BEEF-vdW run on GaAl2As2Sb (space group Imm2), +1.2% biaxial strain in the (010) plane finished: strain energy = 2.807 meV atom⁻¹, mean in-plane normal stress in the tension-positive convention = 1.462 GPa
PET-MAD-S 1.6 (machine-learned potential) run on Ca2CuO3 (space group Immm), +1.5% uniaxial strain along [001] finished: strain energy = 1.756 meV atom⁻¹, stress along the uniaxial loading direction (positive for tension) = 2.989 GPa
MEAM (force field) run on Cr2Co (space group Fd-3m), -1.5% biaxial strain in the (111) plane finished: strain energy = 13.27 meV atom⁻¹, mean in-plane normal stress in the tension-positive convention = -11.45 GPa
DFT-LDA run on Be3HgTe4 (space group P-43m), +1.5% biaxial strain in the (110) plane finished: strain energy = 3.871 meV atom⁻¹, mean in-plane normal stress in the tension-positive convention = 1.687 GPa
rVV10 run on ScInSb2S6 (space group R3m), -3% biaxial strain in the (0001) plane finished: strain energy = 16.72 meV atom⁻¹, mean in-plane normal stress in the tension-positive convention = -3.871 GPa
GGA-PBEsol run on In2BP3 (space group I-4m2), +1.5% uniaxial strain along [001] finished: strain energy = 1.517 meV atom⁻¹, stress along the uniaxial loading direction (positive for tension) = 1.681 GPa
DFT-LDA run on Mo2STe3 (space group P-3m1), -2% biaxial strain in the (0001) plane finished: strain energy = 11.36 meV atom⁻¹, mean in-plane normal stress in the tension-positive convention = -4.211 GPa
GGA-PBEsol run on CaY2SnO6 (space group R3), +1.5% biaxial strain in the (10-10) plane finished: strain energy = 3.854 meV atom⁻¹, mean in-plane normal stress in the tension-positive convention = 2.979 GPa